Computed values

compound & space group & system & theory & average nearest-neighbor distance ⟨d_NN⟩ [Å] \\
\hline
Al2Fe3B2(100) & Cmmm & 5.8 Å slab & PBEsol & 2.093 \\